DFT results

PCl2Br (P1, triclinic), on the lattice of AsCl2Br; rVV10; lowest optical phonon at the zone centre (negative if imaginary) 51.97 cm⁻¹